Relaxed structures from a DFT study of an O vacancy near the interface of orthorhombic HfO2(100) on amorphous Al2O3

They can include metastable forms and reference structures, such as a clean host or a free molecule. Learned potentials proposed many of the starting structures, and made any amorphous part.

A periodic cell (Al108Hf100O361, charge +1, net moment 1 μB), relaxed in HSE06:
569
Lattice="11.312 11.2991 0 -11.2096 11.2991 0 0 0 24.4026" pbc="T T T"
O -4.117 15.257 0.044
O 7.146 15.254 0.039
O 3.623 8.149 0.124
O -7.65 8.152 0.11
O -3.767 8.667 0.107
O 7.493 8.676 0.116
O -6.766 10.736 0.086
O 4.501 10.724 0.088
O -5.026 12.894 0.091
O 6.237 12.89 0.09
O 1.396 3.408 0.16
O -2.665 6.097 0.164
O 1.434 14.701 0.151
O -6.529 15.776 0.235
O 4.734 15.775 0.23
O -2.613 17.403 0.156
O 10.056 10.048 0.37
O -1.207 10.051 0.367
O -0.162 6.465 0.515
O -9.44 10.963 0.522
O 1.832 10.966 0.519
O -2.26 13.486 0.49
O 9.004 13.485 0.482
O -0.114 17.764 0.519
Hf -4.863 11.071 0.941
Hf 6.403 11.07 0.95
Hf -2.429 4.242 1.137
Hf 4.144 6.366 1.066
Hf -9.304 12.962 1.121
Hf 1.954 12.966 1.122
Hf -2.377 15.543 1.137
Hf 4.189 17.669 1.05
Hf -0.198 8.329 1.217
Hf -0.144 19.63 1.216
Hf 1.069 5.067 1.42
Hf 1.124 16.366 1.411
Hf -3.733 7.195 1.5
Hf -8.012 9.7 1.457
Hf 3.249 9.701 1.47
Hf -1.368 11.923 1.547
Hf 9.896 11.926 1.545
Hf -5.687 14.33 1.461
Hf 5.573 14.331 1.457
Hf -3.672 18.501 1.505
O -7.442 13.106 1.819
O 3.819 13.102 1.813
O -3.113 10.905 1.962
O 8.152 10.907 1.966
O -0.658 4.036 2.075
O 1.544 8.566 2.071
O -0.605 15.332 2.071
O 1.594 19.863 2.071
O -5.355 6.161 2.224
O 5.915 6.169 2.226
O -1.832 7.906 2.404
O -1.776 19.208 2.407
O 0.433 1.153 2.479
O 2.804 5.632 2.519
O -6.172 10.184 2.454
O 5.091 10.184 2.459
O 0.487 12.448 2.482
O -3.911 14.709 2.55
O 7.347 14.707 2.548
O 2.855 16.932 2.514
O -7.402 7.97 2.716
O 3.861 7.97 2.721
O -5.16 12.509 2.681
O 6.101 12.507 2.682
O 1.631 3.389 2.764
O -2.921 5.649 2.778
O -0.711 10.236 2.834
O 1.686 14.687 2.759
O -2.862 16.95 2.777
O -0.657 21.538 2.836
O 0.4 6.369 3.112
O -4.168 8.514 3.109
O 7.098 8.517 3.114
O -8.601 10.886 3.13
O 2.662 10.886 3.135
O 0.454 17.662 3.115
O -1.831 13.06 3.215
O 9.427 13.061 3.212
O -6.326 15.236 3.222
O 4.933 15.227 3.223
Hf -2.478 9.623 3.684
Hf 8.789 9.626 3.691
Hf -6.87 11.933 3.707
Hf 4.392 11.935 3.711
Hf -0.147 2.883 3.763
Hf -4.683 5.108 3.844
Hf 2.119 7.4 3.773
Hf -0.095 14.183 3.761
Hf -4.626 16.408 3.845
Hf 2.172 18.698 3.772
Hf 3.068 4.068 4.106
Hf -1.409 6.339 4.068
Hf -5.942 8.613 4.081
Hf 5.322 8.614 4.085
Hf -10.444 10.85 4.095
Hf 0.813 10.852 4.095
Hf -3.674 13.13 4.069
Hf 7.587 13.131 4.07
Hf 3.118 15.369 4.106
Hf -1.352 17.637 4.072
O 0.951 8.817 4.648
O -3.56 11.063 4.624
O 7.703 11.065 4.629
O -8.036 13.306 4.625
O 3.223 13.308 4.625
O -1.291 4.311 4.665
O -5.826 6.576 4.7
O 5.439 6.577 4.698
O -1.239 15.609 4.663
O 1.004 20.113 4.652
O 0.156 1.287 5.111
O 2.41 5.814 5.113
O -2.075 8.081 5.07
O -6.58 10.359 5.102
O 4.682 10.361 5.105
O 0.207 12.589 5.113
O 2.463 17.114 5.117
O -2.022 19.379 5.074
O -4.296 14.831 5.172
O 6.964 14.83 5.174
O -5.427 12.594 5.342
O 5.833 12.594 5.345
O 1.305 3.537 5.379
O -3.197 5.808 5.358
O -7.714 8.09 5.358
O 3.548 8.091 5.354
O -0.929 10.334 5.402
O 10.332 10.332 5.407
O 1.358 14.839 5.38
O -3.142 17.108 5.36
O -0.188 6.55 5.811
O -4.672 8.824 5.806
O 6.59 8.825 5.812
O -9.182 11.048 5.836
O 2.078 11.051 5.834
O -2.412 13.323 5.824
O 8.849 13.323 5.825
O -6.892 15.58 5.842
O 4.367 15.581 5.845
O -0.136 17.848 5.818
Hf -2.555 4.069 6.393
Hf 4.208 6.338 6.385
Hf -0.302 8.598 6.374
Hf -4.78 10.858 6.366
Hf 6.483 10.859 6.371
Hf -9.269 13.08 6.382
Hf 1.992 13.083 6.382
Hf -2.501 15.367 6.393
Hf 4.258 17.637 6.389
Hf -0.249 19.896 6.38
Hf 0.954 5.119 6.71
Hf -3.534 7.387 6.703
Hf -8.015 9.652 6.73
Hf 3.247 9.654 6.726
Hf -1.273 11.909 6.708
Hf 9.986 11.908 6.711
Hf -5.74 14.155 6.73
Hf 5.521 14.157 6.734
Hf 1.009 16.419 6.717
Hf -3.479 18.686 6.706
O -0.733 3.96 7.297
O -5.214 6.228 7.255
O 6.05 6.229 7.251
O 1.524 8.542 7.283
O -2.981 10.771 7.298
O 8.279 10.77 7.306
O -7.447 12.996 7.291
O 3.814 12.995 7.291
O -0.68 15.26 7.296
O 1.572 19.843 7.296
O 0.459 1.111 7.713
O 2.726 5.643 7.688
O -1.766 7.922 7.742
O 0.513 12.412 7.718
O -3.969 14.699 7.747
O 2.779 16.943 7.702
O -1.712 19.222 7.75
O -6.221 10.163 7.775
O 5.041 10.164 7.779
O 7.291 14.699 7.753
O 1.607 3.367 8.017
O -2.847 5.641 7.965
O -7.376 7.914 7.976
O 3.89 7.913 7.962
O -0.648 10.155 7.993
O -5.087 12.436 8.002
O 6.174 12.436 8.008
O 1.658 14.67 8.025
O -2.793 16.942 7.969
O -0.599 21.454 8.003
O 0.384 6.254 8.443
O -4.108 8.472 8.452
O 7.158 8.472 8.46
O -8.569 10.748 8.496
O 2.693 10.749 8.492
O -1.837 13.046 8.476
O 9.421 13.043 8.48
O -6.316 15.256 8.479
O 4.942 15.252 8.485
O 0.437 17.553 8.454
Hf -0.194 2.837 9.016
Hf -4.663 5.125 8.993
Hf 2.113 7.35 8.968
Hf -2.439 9.668 9.042
Hf -6.835 11.863 9.018
Hf 4.42 11.869 9.018
Hf -0.145 14.144 9.02
Hf -4.609 16.424 8.989
Hf 2.164 18.65 8.986
Hf 8.826 9.667 9.052
Hf 3.088 3.98 9.339
Hf -1.419 6.355 9.334
Hf -10.433 10.752 9.286
Hf 0.825 10.765 9.279
Hf -1.368 17.658 9.342
Hf -5.895 8.53 9.387
Hf 5.363 8.536 9.377
Hf -3.639 13.13 9.4
Hf 7.622 13.126 9.41
Hf 3.138 15.288 9.351
O -5.918 6.492 9.823
O 5.348 6.497 9.814
O 0.925 8.755 9.899
O -8.026 13.241 9.914
O 3.229 13.246 9.917
O 0.973 20.049 9.917
O -1.228 4.329 9.991
O -3.575 11.105 9.957
O 7.683 11.1 9.97
O -1.184 15.632 9.987
O 2.432 5.709 10.204
O 2.478 17.014 10.23
O 0.187 1.18 10.273
O 0.235 12.49 10.282
O -4.234 14.868 10.335
O 7.023 14.865 10.347
O -2.01 8.085 10.391
O -1.964 19.385 10.405
O -3.237 5.847 10.52
O -6.541 10.294 10.485
O 4.715 10.299 10.486
O -3.187 17.148 10.53
O -7.757 8.027 10.638
O 3.497 8.031 10.602
O -0.997 10.384 10.59
O 10.26 10.378 10.612
O 1.295 3.45 10.676
O -5.497 12.621 10.676
O 5.761 12.626 10.682
O 1.349 14.757 10.69
O -4.537 8.843 11.005
O 6.705 8.842 11.021
O -0.206 6.582 11.167
O -9.175 10.87 11.176
O 2.078 10.877 11.167
O -2.374 13.321 11.152
O 8.889 13.309 11.163
O -6.891 15.513 11.209
O 4.377 15.525 11.211
O -0.159 17.883 11.184
Hf -9.349 12.847 11.479
Hf 1.913 12.854 11.492
Hf -2.673 4.134 11.629
Hf 4.068 6.254 11.577
Hf -0.263 8.706 11.609
Hf -2.626 15.434 11.632
Hf 4.123 17.555 11.609
Hf -0.213 20.002 11.637
Hf -4.775 10.807 11.671
Hf 6.477 10.812 11.677
Hf 0.777 5.013 11.854
Hf -3.43 7.375 11.941
Hf 0.839 16.325 11.869
Hf -3.391 18.671 11.946
Hf -7.892 9.505 12.094
Hf 3.364 9.501 12.064
Hf -1.248 11.907 12.134
Hf 10.012 11.895 12.158
Hf -5.902 14.016 12.177
Hf 5.371 14.032 12.182
O 5.872 6.75 12.337
O -5.388 6.78 12.337
O -0.866 4.084 12.646
O -0.813 15.393 12.636
O 2.335 5.88 12.684
O -2.874 10.63 12.665
O 8.368 10.628 12.706
O -7.818 13.228 12.716
O 3.445 13.272 12.718
O 2.388 17.197 12.718
O 1.469 8.499 12.755
O 1.533 19.795 12.768
O 0.393 1.614 12.896
O 0.436 12.925 12.9
O -4.141 14.688 12.936
O 7.14 14.676 12.951
O -2.961 5.677 13.08
O -1.622 8.049 13.095
O -0.224 10.304 13.077
O -2.908 16.985 13.099
O -1.599 19.355 13.119
O -0.163 21.596 13.095
O -6.076 9.77 13.164
O 5.169 9.777 13.17
O -5.113 12.217 13.172
O 6.128 12.221 13.176
O 3.778 7.669 13.306
O -7.466 7.678 13.403
O -3.899 8.216 13.816
O 7.319 8.185 13.84
O 2.828 10.422 13.845
O -1.856 1.933 13.906
Al -0.324 2.945 13.926
O 1.366 3.839 13.859
Al -5.657 7.761 13.872
Al 5.558 7.756 13.852
O -8.415 10.402 13.88
O -1.832 13.255 13.891
Al -0.294 14.254 13.921
O 1.4 15.155 13.891
Al 2.098 7.124 13.981
Al -2.611 9.472 14.038
Al 2.14 18.438 14.023
Al 8.598 9.452 14.069
Al 1.17 9.876 14.142
Al -8.343 14.136 14.143
Al 2.928 14.186 14.148
O -6.801 15.005 14.111
O 4.449 15.083 14.105
Al 1.229 21.178 14.173
Al -3.338 14.024 14.332
Al 7.959 14.016 14.341
O 0.326 6.343 14.441
O 0.33 17.644 14.468
Al -3.597 5.713 14.725
Al -1.119 7.318 14.697
Al -3.591 17.051 14.72
Al -1.106 18.625 14.733
O -5.345 6.054 14.79
O 5.864 6.05 14.806
Al -4.836 11.624 14.797
Al 6.422 11.632 14.797
Al 4.162 9.962 14.943
Al -7.071 9.911 14.982
Al 4.449 5.077 15.158
O 1.624 8.387 15.242
O -3.494 10.516 15.232
Al 4.508 16.447 15.175
O 2.767 5.753 15.29
O 7.691 10.46 15.27
O 2.789 17.094 15.339
O 1.613 19.693 15.266
O -3.175 4.118 15.412
Al 1.001 4.93 15.357
O 5.045 8.448 15.416
O -1.242 9.013 15.364
O -3.172 15.443 15.393
Al 1.005 16.239 15.381
O -1.263 20.311 15.396
O -6.021 8.487 15.469
O -4.254 13.108 15.47
O 7.037 13.097 15.469
O -8.914 13.397 15.532
O 2.402 13.387 15.518
O -0.462 3.844 15.578
O -10.515 10.934 15.617
O 0.78 10.94 15.592
O -0.46 15.148 15.571
O -2.361 6.576 15.715
O -6.213 11.28 15.776
O 5.034 11.305 15.763
O -2.392 17.923 15.775
O -8.05 9.914 16.505
Al -0.273 9.928 16.546
O 3.215 9.963 16.515
Al -9.586 12.196 16.498
Al 1.745 12.179 16.478
Al -1.892 3.967 16.648
Al -1.896 15.251 16.621
Al -0.289 21.242 16.564
O 4.458 4.849 16.93
Al 2.241 8.614 16.881
Al -3.073 10.262 16.924
O 4.474 16.177 16.929
Al 2.227 19.921 16.922
Al 5.25 7.825 17.042
Al -5.162 8.115 16.969
Al 8.106 10.264 16.972
O 1.221 5.25 17.188
Al -3.919 13.265 17.161
Al 7.356 13.312 17.159
O -2.165 13.598 17.237
O 1.203 16.505 17.203
O -2.216 2.328 17.297
O -3.424 8.595 17.299
O -4.624 6.434 17.418
O 6.532 6.559 17.442
O -1.47 10.846 17.428
O 9.726 10.886 17.404
Al 2.953 16.95 17.438
Al 2.961 5.646 17.467
O 3.442 7.384 17.467
Al -6.938 10.97 17.462
Al 4.358 10.992 17.45
Al -2.716 6.866 17.64
O -3.928 11.584 17.738
O 7.258 11.63 17.739
O 0.548 12.654 17.72
Al -2.717 18.047 17.685
O 0.446 1.373 17.754
O 0.769 9.15 17.751
O 5.405 9.37 17.849
O -8.429 11.96 17.83
O 2.893 12.004 17.84
O 3.104 18.667 17.751
O 0.723 20.434 17.78
O -5.934 9.388 17.895
O -4.78 14.498 17.895
O 6.459 14.519 17.892
Al -5.255 16.137 17.893
Al 5.954 16.153 17.896
O -2.238 5.08 17.974
O -2.359 16.3 17.972
O -0.935 7.17 18.245
Al -1.12 12.492 18.152
O -0.956 18.381 18.248
Al 10.096 12.482 18.259
Al 0.253 5.876 18.539
Al 0.284 17.123 18.587
O -6.175 11.592 18.983
O 5.068 11.434 19.076
Al -9.563 12.422 19.149
Al 1.707 12.385 19.143
O 3.17 5.404 19.291
O 1.377 7.066 19.26
Al 0.101 8.352 19.265
O 3.126 16.634 19.268
Al 0.07 19.612 19.274
Al -4.348 11.397 19.447
Al 6.986 11.422 19.468
O 1.241 18.288 19.483
Al -6.291 9.205 19.58
Al 5.036 9.332 19.564
O 1.696 2.894 19.7
O -3.294 6.801 19.702
O -1.063 13.36 19.738
O 1.712 14.135 19.717
O -0.423 15.993 19.731
O 5.863 16.24 19.66
O -5.341 16.253 19.651
O -3.243 18.103 19.672
Al 3.09 18.531 19.731
O -1.085 2.197 19.766
O -0.386 4.811 19.781
O -6.297 7.466 19.842
O 5.007 7.54 19.82
O -8.066 9.187 19.809
O 3.241 9.186 19.794
Al -2.224 5.159 19.938
Al 3.119 7.266 19.905
O 0.544 11.103 19.94
O 8.867 11.541 19.922
O -10.72 11.182 19.963
O -2.51 11.446 20.05
Al -2.207 16.411 19.961
O -1.421 8.876 20.135
O -1.439 20.195 20.099
Al 3.069 3.913 20.221
Al 3.09 15.171 20.211
O -3.176 3.738 20.293
Al -4.974 6.456 20.322
Al 6.294 6.484 20.315
O -4.878 9.974 20.339
O -4.451 12.924 20.344
O 6.85 12.939 20.34
O 4.483 14.112 20.282
O -6.764 14.153 20.298
O -3.113 14.973 20.316
Al 0.12 3.256 20.4
O 6.509 9.983 20.356
Al -6.766 12.396 20.424
Al 4.471 12.367 20.446
Al 0.119 14.465 20.382
Al 6.298 14.685 20.448
O -8.453 11.884 20.494
O 2.79 11.856 20.505
Al -4.953 14.68 20.458
Al -1.056 10.571 20.641
Al 10.245 10.563 20.645
Al -2.659 13.242 20.626
Al 8.641 13.334 20.614
Al -9.209 10.234 20.723
Al 2.062 10.203 20.727
O 0.894 8.842 20.939
O 0.847 20.244 20.948
Al -2.377 7.688 21.127
Al -2.32 18.988 21.135
O -1.931 17.282 21.544
O -1.963 5.992 21.558
O 3.068 7.154 21.803
O 3.063 18.467 21.783
O 2.527 4.309 21.914
O -6.219 11.614 21.948
O 2.565 15.581 21.907
O -3.537 8.702 22.021
O 7.728 8.682 22.042
O 5.044 11.594 21.951
O -4.819 17.553 22.047
O 0.239 2.784 22.1
O -4.859 6.247 22.057
Al -4.953 10.268 22.09
Al 6.327 10.267 22.103
O 0.259 14.047 22.091
O -5.01 14.821 22.268
O 6.247 14.81 22.261
O 0.485 6.356 22.415
Al 0.271 8.111 22.398
O -8.49 10.082 22.396
O 2.782 10.07 22.399
O -0.951 10.531 22.385
O 10.251 10.557 22.393
O -2.508 13.351 22.391
O 8.765 13.379 22.38
O 0.523 17.626 22.423
Al 0.351 19.385 22.389
O -5.982 8.871 22.537
O 5.291 8.872 22.53
Al 2.184 17.183 22.629
Al 2.131 5.895 22.656
Al -7.681 8.536 22.789
Al 3.601 8.547 22.82
Al 1.807 2.992 22.9
O -1.429 7.976 22.898
Al 1.834 14.277 22.889
O -1.362 19.271 22.866
Al -4.692 7.762 23.095
Al 6.576 7.758 23.104
Al 3.69 11.448 23.108
Al -7.569 11.453 23.094
Al -1.234 6.001 23.291
Al -1.181 17.294 23.285
Al -1.1 2.483 23.4
Al -2.448 9.557 23.397
Al 8.824 9.564 23.392
O -3.852 10.844 23.382
O 7.42 10.851 23.385
O -8.47 12.915 23.395
O 2.783 12.909 23.384
Al -3.952 13.791 23.373
Al -1.064 13.771 23.406
Al 7.314 13.789 23.37
Al -5.181 16.274 23.39
Al 6.082 16.271 23.386
O -1.248 4.228 23.771
O 0.834 8.915 23.822
Al 0.277 10.658 23.801
O -1.208 15.522 23.763
O 0.877 20.214 23.814
Al 0.321 21.957 23.792
O -0.14 1.114 24.209
O -0.093 12.411 24.218
O -5.366 6.666 24.311
O 5.896 6.662 24.309
O 2.43 5.831 24.367
O 2.48 17.119 24.352
